Computed values

- CsPd₂H [Fd3̄m]: LDA (remark: doubtful) hole mass (harmonic mean over directions) 0.612 m_e
- HfAuIn [F4̄3m]: TM (remark: doubtful: the gap is so narrow that the bands may be inverted) hole mass (harmonic mean over directions) 0.706 m_e
- Ba2InAsO6 [Fm-3m]: HISS+SOC (remark: doubtful) hole mass (harmonic mean over directions) 1.280 m_e
- CaLaAsTe [R3m]: TASK hole mass (harmonic mean over directions) 0.839 m_e
- BaCaPCl [R3m]: WC+SOC hole mass (harmonic mean over directions) 0.875 m_e
- ordered In₀.₂Ga₀.₄Al₀.₄As [Cm]: PBEsol hole mass (harmonic mean over directions) 0.130 m_e, shear modulus (Hill average) 37.63 GPa, Young's modulus (Hill average) 95.13 GPa, Poisson's ratio (Hill average) 0.264, Vickers hardness (empirical estimate) 5.682 GPa
- Al4Se3S3 [P1]: SOGGA hole mass (harmonic mean over directions) 1.023 m_e, highest zone-centre vibration of the computed cell 438.1 cm⁻¹, energy of mixing from Al2Se3 and Al2S3 in the Cc structure 5.941 meV/atom
- Pb₃MgSnTe₅ [R3m]: SG4 hole mass (harmonic mean over directions) 0.106 m_e
- Pb₄SnTe₅ [C2/m]: LDA (remark: doubtful) hole mass (harmonic mean over directions) 0.061 m_e
- Ga₃BP₄ [R3m]: r²SCAN+D3(BJ)-ATM hole mass (harmonic mean over directions) 0.237 m_e
- NaLi₂Ac₃Sb₃H₃ [R3]: AK13 hole mass (harmonic mean over directions) 0.704 m_e
- Tl2HfZrS4Cl2 [Pm]: r2SCAN (remark: doubtful) hole mass (harmonic mean over directions) 0.958 m_e
- FrK₂F₃ [P3̄m1]: r2SCAN (remark: doubtful) hole mass (harmonic mean over directions) 4.222 m_e
- ScAgSe₂ [P4̄2₁m]: PBEsol hole mass (harmonic mean over directions) 0.403 m_e, shear modulus (Hill average) 31.33 GPa, Young's modulus (Hill average) 81.47 GPa, elastic constant C11 103.5 GPa, elastic constant C12 45.84 GPa
- ScAlPAs [Cm]: PBEsol hole mass (harmonic mean over directions) 1.238 m_e, shear modulus (Hill average) 10.68 GPa, Young's modulus (Hill average) 30.47 GPa, Poisson's ratio (Hill average) 0.426, longitudinal speed of sound in a polycrystal 5.188 km/s
- Be₃CdZn₃Te₇ [R3m]: r²SCAN+D3(BJ)-ATM hole mass (harmonic mean over directions) 0.434 m_e
- CaCu₂SeS [C2/m]: PBEsol hole mass (harmonic mean over directions) 0.282 m_e, shear modulus (Hill average) 35.74 GPa, Young's modulus (Hill average) 93.28 GPa, highest zone-centre vibration of the computed cell 290.9 cm⁻¹, energy of mixing from CaCu2S2 and CaCu2Se2 in the P-3m1 structure 1.925 meV/atom, Poisson's ratio (Hill average) 0.305
- AlGa₂B₂P₅ [Imm2]: r2SCAN hole mass (harmonic mean over directions) 0.300 m_e, highest zone-centre vibration of the computed cell 693.7 cm⁻¹, energy of mixing from Al3B2P5 and Ga3B2P5 in the Imm2 structure -2.840 meV/atom
- Ga₄BP₅ [I4̄m2]: PBEsol hole mass (harmonic mean over directions) 0.228 m_e, shear modulus (Hill average) 60.53 GPa, Young's modulus (Hill average) 150.1 GPa, elastic constant C11 182.1 GPa, elastic constant C12 35.86 GPa
- In₃GaAl₂As₆ [P3m1]: TASK hole mass (harmonic mean over directions) 0.234 m_e
- ordered HgSn₀.₅Ge₀.₅P₂ [I4̄]: r²SCAN+D3(BJ)-ATM (remark: doubtful: the gap is so narrow that the bands may be inverted) hole mass (harmonic mean over directions) 0.059 m_e
- ordered Ga₀.₂Al₀.₈Sb [I4̄m2]: TPSS hole mass (harmonic mean over directions) 0.199 m_e
- K2CuAuO4 [Amm2]: PBEsol (remark: doubtful) hole mass (harmonic mean over directions) 2.314 m_e
- Sn2Cd3SSe4 [Imm2]: r2SCAN (remark: doubtful) hole mass (harmonic mean over directions) 0.831 m_e
- ordered Sn₀.₇₅Ge₀.₂₅S₀.₅Se₁.₅ [P3m1]: r²SCAN+D3(BJ) hole mass (harmonic mean over directions) 0.567 m_e
- LaGaOSeS [P2₁/m]: HSE12s+SOC (remark: doubtful) hole mass (harmonic mean over directions) 0.577 m_e
- MnHfF₆ [R3̄]: r2SCAN (remark: doubtful) hole mass (harmonic mean over directions) 1.912 m_e
- InGaS₃ [P2₁/m]: HSE06+D3(BJ) (remark: doubtful) hole mass (harmonic mean over directions) 0.763 m_e
- ordered InSbTe₁.₅Se₁.₅ [Pm]: r²SCAN+D3(BJ) (remark: doubtful) hole mass (harmonic mean over directions) 0.445 m_e
- KAuI₂ [C2/m]: PBEsol hole mass (harmonic mean over directions) 1.256 m_e, shear modulus (Hill average) 4.24 GPa, Young's modulus (Hill average) 10.44 GPa, Poisson's ratio (Hill average) 0.232, longitudinal speed of sound in a polycrystal 1.554 km/s
- Zn4As2IBr [I-4]: TASK hole mass (harmonic mean over directions) 0.649 m_e
- BeMg3SeTe3 [P3m1]: GLLB-SC hole mass (harmonic mean over directions) 0.530 m_e